First-principles data

Crystal & Symmetry & System & Theory & Remark & Result \\
\hline
adsorbed N2H4 on Rh(111) (cyclopentadienyl precoverage 1.3 nm⁻²) & - & 1.57 nm² surface supercell & rev-vdW-DF2 & - & q_Bader(ads) 0.22 e; work function shift upon adsorption -0.72 eV; highest-frequency harmonic mode of the adsorbate 3361 cm^-1 \\
monoclinic hafnia & #14 & defect pair of La incorporated on the Hf sublattice and C incorporated on the O sublattice, O sublattice position coordinated by 3 Hf atoms, mean separation 2.08 Å, total spin magnetization 0 μB (charge state +3), 1 μB (charge state +2) & DD-r2SCAN & it has rearranged away from the named sites; the host also self-traps holes; such values missed their lab check & emission linewidth at 0 K for hole capture by the +2 charge state 0.65 eV \\
amorphous SiO2 with 4.1 OH per nm² & - & Cl atom (in Cl3Nb; bonded to Nb; accepting an H bond from O; Cl-Nb 2.37 Å) of the adsorbed product of the step O-H* + O-NbCl4* → (O)2NbCl3* + HCl (earlier: NbCl5 binds at O-H and loses Cl as HCl), coverage 0.69 per nm² & PBEsol ΔSCF on r2SCAN+rVV10 geometries & not checked against measurements; one small patch, and a learned potential made the glass; the surface is metastable, as it has a lower form; the product may have lower forms & core-level Cl 2p3/2 binding-energy shift relative to Cl bonded to Nb in gaseous NbCl5, a mean over 5 such atoms -1.13 eV \\
clean a-Al2O3 surface & - & etch step *OH + *OH → *O + H2O(g) (H2O forming from OH and a neighbouring OH; once the site has reacted with 2 HCl), one O whose initial neighbour distances are H 0.97, Al 1.85, Al 1.88, Al 2.40 Å, with the 0.97 Å bond the one that breaks, in a 1.11 nm² cell & RPBE//r2SCAN+rVV10 & not checked against measurements; one patch of a glass that a learned potential made; the initial surface may have a lower form & reaction energy for infinitely separated products 2.03 eV; ΔE_rxn to the adsorbed (pre-desorption) products 1.17 eV \\
Pd atom occupying an Ni site in amorphous Ni50Ta50 & - & unweighted average over sites & RPBE on r2SCAN geometries & not checked against measurements; a learned potential made the glass; only 2 sites gave a value; sites were chosen for an easy hop of the host's atom & E_bind to an adjacent Ni vacancy (> 0 for attraction) 0.18 eV; E_m into a neighbouring V_Ni 1.35 eV \\
Si & Fd-3m & interstitial He at the perfect 60° dislocation, Burgers vector 1/2⟨110⟩, line along ⟨110⟩, glide plane (111), core structure: glide set, with a 5/7 ring and its core atoms paired along the line, one defect per 15.4 Å of line & r2SCAN & - & He nearest-neighbour distance at the dislocation core (q = 0) 2.73 angstrom; net atomic charge of He at the dislocation core from Löwdin population analysis, charge state 0 0.03 e; lowest-energy site to core center distance (q = 0) 1.0 angstrom; Voronoi excess volume, before segregation, of its most favourable core site at charge 0 6.6 % \\
amorphous In-Ga-Zn oxide (In:Ga:Zn = 1:3:2) & - & O atom (bonded to 2 Ga and 1 Zn at 1.83 to 1.92 Å) (the higher in coupling of 2 such), defect-free, quenched sample 8 & r2SCAN & such values missed their lab check; a learned potential made the glass & ¹⁷O NMR quadrupolar coupling parameter C_Q 5.98 MHz; EFG tensor asymmetry 0.38 \\
wurtzite beryllia & #186 & interstitial Pt atom & r2SCAN & the spin is unsure; a lower state may be missing & unpaired-spin count for q = +4 0.0; unpaired-spin count for q = +3 1; unpaired-spin count for q = +2 0.0; unpaired-spin count for q = +1 1; unpaired-spin count for q = 0 0.0; unpaired-spin count for q = -2 0.0 \\
bixbyite indium(III) oxide & #206 & interstitial F atom, total magnetic moment 1 μB for q = 0 and 0 μB for q = -1 & r2SCAN & one vibration describes it poorly; from an extrapolated curve; such values missed their lab check & HR factor, q = 0, starting at the q = -1 geometry 36 \\
TaAl3 & I4/mmm & D022 structure, in compression along [001], other stresses relaxed & PBEsol & not checked against measurements & theoretical compressive strength at the first true-stress peak 33.3 GPa; nominal compressive strain at the stress maximum 13.2 % \\
reaction HfHCpCl* → HfH(Cp)* + Cl* on Hf/N-terminated HfN(100) & - & - & harmonic transition-state theory on optB88-vdW//rev-vdW-DF2 & the same calculation in rev-vdW-DF2 missed its lab check on barriers & base-10 logarithm of the forward reaction rate constant in s⁻¹ at 200 °C 3.8; base-10 logarithm of the forward reaction rate constant in s⁻¹ at 300 °C 5.3; base-10 logarithm of the forward reaction rate constant in s⁻¹ at 400 °C 6.4; log10 of the reverse rate coefficient in s⁻¹ per surface site at 300 °C, for unit coverages of the reacting species 8.8 \\
cubic BN (F-43m) doped with Be on 6.25% of the B sites (5.3×10²¹ cm⁻³) & - & non-SOC calculation, ordered array of neutral impurities, host at its undoped r2SCAN lattice constants & LAK on r2SCAN geometries & the same calculation in HSE06 missed its lab check & m*_h,opt 0.806 m0; bare free-carrier plasmon energy 3.02 eV \\
clean InN(0001)-2×2 with In adatoms & - & reaction SiH2Cl2(g) → SiH2Cl* + Cl* (dissociative adsorption; SiH2Cl goes to the In adatom and Cl to the In rest atom) at an adatom and the nearest rest atom (bare In and bare In), 1.30 nm² cell & transition-state theory on RPBE//r2SCAN+rVV10 & r2SCAN+rVV10 missed its lab check on barriers; a lower path may exist; its electronic state is in doubt; the path was followed in a higher electronic state & base-10 logarithm of the per-site rate (s⁻¹, per free site) of barrier crossing from the gas at 1 Torr and 400 °C -5.4; base-10 logarithm of the per-site rate (s⁻¹, per free site) of barrier crossing from the gas at 1 Torr and 550 °C -4.1; base-10 logarithm of the per-site rate (s⁻¹, per free site) of barrier crossing from the gas at 1 Torr and 700 °C -3.1 \\
reaction Co(tmeda)Cl2* → Co(tmeda)Cl* + Cl* on Si-terminated CoSi2(111) precovered with 6.1 I per nm² & - & 1.49 nm² cell, tmeda: tetramethylethylenediamine & harmonic transition-state theory on rev-vdW-DF2 & this method missed its lab check on clean surfaces' barriers; an adsorbed state may be short-lived; the layer rearranges into a higher form than its reference, and a lower one may exist; the search may have missed a lower arrangement of the layer; no saddle, and the path may rise further; may be too fast, as any rise to the separated fragments isn't counted & base-10 logarithm of the forward reaction rate constant in s⁻¹ at 200 °C 6.1; base-10 logarithm of the forward reaction rate constant in s⁻¹ at 300 °C 7.2; base-10 logarithm of the forward reaction rate constant in s⁻¹ at 400 °C 7.9 \\
beta-gallium(III) oxide & - & interstitial Ni atom, charge state +2, 2 unpaired electrons & HSE06 & - & d(Ni–O) to the closest O atom 1.91 angstrom; spring constant for stretching between nickel and the closest oxygen atom 10.0 eV/Å²; distance from Ni to each of its 2nd to 3rd closest O neighbors 1.99 angstrom; Ni–O stretching force constant for the 2nd to 3rd nearest O atoms 6.4 eV/Å²; interatomic distance r between Ni and its 4th–5th closest O atoms 2.09 angstrom; Ni–O stretching force constant for the 4th to 5th nearest O atoms 2.9 eV/Å² \\
hydroxylated m-ZrO2(001) slab with 7.5 bridge-bonded OH per nm² of surface & - & N atom (in C8H26HfN4; bonded to H, 2 C and Hf; donating an H bond to O) of reacted Hf(NMe2)4 (turned into C8H26HfN4 (with H2 from the slab, on O)), θ = 0.93 nm⁻² & HSE06 ΔSCF on r2SCAN+rVV10 geometries & its lab check passed, but had no case like this; other products may be lower & BE(N 1s) relative to E_vac of the surface prior to adsorption (single-line experimental calibration) 404.64 eV \\
Si2N2O & - & recoiling Si atom, sinoite structure, axes c < b < a, bonded to 3 N and 1 O, 200-atom cell at 0 K, kicked about 3° off the line of one of its bonds, away from that neighbour, 68° from pointing at a bonded neighbour, 81° from the c axis, on a line that passes 1.6 Å from the N atom 0.7 Å ahead & r2SCAN molecular dynamics & - & maximum kinetic energy of any atom other than the PKA at a recoil energy of 11.9 eV 2.1 eV; maximum kinetic energy of any atom other than the PKA at a recoil energy of 14.3 eV 2.4 eV; maximum kinetic energy of any atom other than the PKA at a recoil energy of 17.2 eV 2.9 eV; maximum kinetic energy of any atom other than the PKA at a recoil energy of 18.8 eV 3.0 eV; maximum kinetic energy of any atom other than the PKA at a recoil energy of 20.6 eV 2.8 eV; maximum kinetic energy of any atom other than the PKA at a recoil energy of 22.6 eV 2.8 eV \\
ordered Hf0.5Zr0.5O2 & #7 & defect pair of W incorporated on the Hf sublattice and Si incorporated on the Hf sublattice, polar orthorhombic phase, Hf and Zr in alternate (001) planes, charge -1, spin 3/2, about C1 symmetry, nucleus: Si with 4 O at 1.65 to 1.68 Å, part of the defect, 3.91 Å from the atom with the most spin & DD-PBE0 on HSE06 geometries & - & net unpaired spin inside the atomic Voronoi polyhedron 0.001 electrons \\
the gas-phase reaction Mo(CO)5 + Si(NH2)(OSiH3)3 → MoH(NHSi(OSiH3)3)(CO)5 & - & second reactant: a molecular model of an amino group on oxide; surface modeled: silicon oxynitride & r2SCAN-D4//ωB97X-D3(BJ) & not checked against measurements; the pair has a much lower bound form, so the molecule may stay on the site instead; the path may end in a higher isomer of the product & ΔH_r(T = 298 K) 23.6 kJ mol⁻¹ \\
the reaction Ti(C6H6)2* → Ti(C6H6)* + C6H6* on Si-terminated C54-TiSi2(111) precovered with 1.7 C6H6 per nm² & - & 1.82 nm² cell & r2SCAN+rVV10//rev-vdW-DF2 & the same calculation in rev-vdW-DF2 missed its lab check on clean surfaces' barriers; the path may rise further; any barrier to entering the layer is left out; only an estimate, as no saddle converged & E_TS − E(gas-phase reactant) -0.48 eV \\
isolated C adatom on a 1T-HfS2 monolayer & - & - & rev-vdW-DF2 & not checked against measurements; the adatom is metastable, as it's lower once it enters or rearranges the surface & adsorption energy relative to the free atom (negative = bound) -3.576 eV \\
amorphous In-Ga-Zn oxide (In:Ga:Zn = 3:2:1) & - & O atom (neighbours Ga at 1.88 Å (which has 4 O), Zn at 2.07 Å (4 O), In at 2.10 Å (4 O), Zn at 2.49 Å (5 O); 2.48 Å from the defect) at an O vacancy (charge +2; the missing O was bonded to 1 In, 1 Ga and 2 Zn; nearest metals In at 2.2 Å, Zn at 2.3 Å, Ga at 2.5 Å, Zn at 2.6 Å and In at 3.6 Å) & LAK ΔSCF on r2SCAN geometries & not checked against measurements; a learned potential made the glass; includes a lasting rearrangement of the glass; without the cell's charged background, about 0.2 eV higher per unit of positive charge & XPS chemical shift ΔE_b of the O 1s level relative to its mean in the defect-free film 1.09 eV \\
4H-SiC & P63mc & Ga on Si's site next to P on C's site, 4H polytype, charge 0, Cs symmetry, atom: the defect's P, with 3 Si and 1 Ga as neighbours & r2SCAN & - & on-site force constant along the stiffest axis (all other atoms fixed) 28.1 eV/Å²; middle eigenvalue of the on-site force-constant matrix with all other atoms held fixed 27.3 eV/Å²; minimum principal value of the onsite force-constant tensor Φ_ii (all other atoms clamped) 24.8 eV/Å² \\
amorphous TiO2 & - & one triplet O2 molecule, at one cell's bottleneck, in a ring of 5 Ti and 5 O atoms, centred 1.63 Å from the nearest atom of the undisturbed glass, closest contact O to O 2.26 Å & r2SCAN on r2SCAN+rVV10 geometries & not checked against measurements; a learned potential made the glass; bonds of the glass change; the search can miss sites where the gas takes an electron or reacts & permeation activation energy E_P (maximum along the most favorable pathway through the glass, measured from the free gas) 2.87 eV; E_TS − E_min for diffusion (TS: highest point of the easiest path through the glass, min: lowest-energy site) 2.50 eV \\
interstitial O in amorphous In-Zn oxide (In:Zn = 1:2) & - & - & HSE06 & a learned potential made the glass; not checked against measurements; it may sooner change its charge at most sites; a lower hop is often missed & standard deviation over sites of the lowest single-hop barrier (charge 0, the O-O bond passes to another pair of O) 0.22 eV \\
saddle point for F migration into the W(100) surface & - & fluorine coverage 1.2 nm⁻², connecting the most favorable sites at most 2.15 Å and 2.15–4.3 Å beneath the surface & rev-vdW-DF2 & - & height of the fluorine atom over the uppermost atoms of the pristine surface -3.30 angstrom; d_min(F–W) 1.99 angstrom; QTAIM charge of F -0.84 e \\
bare silicon (001) wafer surface, 2×1 reconstructed & - & reaction Bi (adatom) + Si (top layer) → Bi (top layer) + Si (adatom) (an adatom's exchange into the top layer), surface cell area 2.36 nm² & r2SCAN+rVV10 & not checked against measurements & activation energy 1.34 eV; reverse barrier 1.46 eV \\
AlN (P63mc) with Ge on 2.78% of the Al sites (1.3×10²¹ cm⁻³) & - & periodic array of neutral dopants, at the undoped r2SCAN lattice, no spin-orbit coupling & TASK on r2SCAN geometries & not checked against measurements & computed mean in-gap impurity-band position ⟨E_IB⟩ − E_VBM (minority spin) 5.29 eV; computed minimum energy E_min of the impurity-derived minority-spin gap states (vs. VBM) 5.03 eV; computed height of the minority-spin in-gap dopant band top above the VB edge 5.40 eV; filling fraction of the minority-spin dopant-induced band in the bandgap 0.0 %; in-gap IB weight on Ge (minority spin, ↓) 36 %; contribution of the atoms neighboring Ge to the minority-spin in-gap impurity band 47 % \\
titanium trialuminide (Al3Ti) & #139 & isolated [001] wire in vacuum, 1.06 nm in diameter,, D0₂₂ phase, 48 atoms per 1D unit cell, Al36Ti12 & r2SCAN & - & fraction of bulk bonds broken in the ideal cut (bond cutoff 3.24 Å) 26 %; share of atoms with fewer nearest neighbours than in the bulk (ideal cut) 67 % \\
an O vacancy with 2 La in place of 2 Hf beside it near the interface of orthorhombic HfO2(100) on amorphous SiO2 & - & 0.7 Å into the orthorhombic HfO2 from interface 1 & TASK & one site in one model; shallow levels aren't counted; includes a wider rearrangement of the stack & favored charge state at E_F = E_V of orthorhombic HfO2 0.00 e; favoured charge state with the Fermi level at the conduction band edge of orthorhombic HfO2 -2 e \\
C & Fd-3m & Al on C's site next to N on C's site, in its lowest form at each charge & HSE06 & - & defect level E(0/-1) − E_v, hydrostatic strain with ΔV/V₀ = -1.5% 4.876 eV; defect level E(0/-1) − E_v, hydrostatic strain with ΔV/V₀ = +1.5% 4.694 eV; ε(0/-1) − E_VBM at -2% (001) biaxial strain, lowest-energy orientation 4.591 eV; ε(0/-1) − E_VBM at +2% (001) biaxial strain, lowest-energy orientation 4.193 eV; CTL (0/-1) from the valence band edge at -1% strain, [110] uniaxial loading, most favourable orientation 4.726 eV; CTL (0/-1) from the valence band edge at +1% strain, [110] uniaxial loading, most favourable orientation 4.567 eV \\
wurtzite gallium(III) nitride & - & defect pair of Be incorporated on the Ga sublattice and Be incorporated on the Ga sublattice, charge -1, spin 1/2, about Cs symmetry, nucleus: Be with 4 N at 1.77 to 1.83 Å, part of the defect, 1.77 Å from the atom with the most spin & DD-PBE0 on HSE06 geometries & - & ⁹Be Fermi contact parameter 4.03 MHz; ⁹Be dipolar HFC constant A_dip (A∥ = A_iso + 2A_dip) -1.09 MHz; ⁹Be quadrupole coupling constant 0.25 MHz; net unpaired spin inside the atomic Voronoi polyhedron -0.005 electrons \\